Calculated properties

compound & space group & functional & hole conductivity effective mass (directional harmonic mean) [m_e] \\
\hline
Cd$_{2}$Pb$_{2}$SSe$_{2}$Te & Amm2 & TM & 0.612 \\